Computed values

Crystal	Symmetry	System	Method	Remark	Result
Mn2CoZn	P4mm	(110) surface, 4.0 Å film	HISS	doubtful	work function Φ 4.13 eV
Zn5Pt6Zr	No. 12	V_Zn[0] (site 2 of 3), cell size N_atoms = 36	DFT-HSE06	-	near-Fermi-level density of states (DOS, window half-width ≈ 0.4 eV) 0.206 states/eV per atom
LaTaO4	Cmc21	Te substituting for Ta, 12.5% Te	DFT-HSE06	-	a 3.907 angstrom; unit-cell edge length b 15.12 angstrom; unit-cell parameter c 5.597 angstrom; average bond length at the dopant site (6 nearest neighbors) 2.048 angstrom; relative change in volume per atom 0.579 %
TiNb2C3	No. 12	O_C (site 1 of 2), 1 out of 18	HISS	-	near-Fermi-level density of states (DOS, window half-width ≈ 0.4 eV) 0.216 states/eV per atom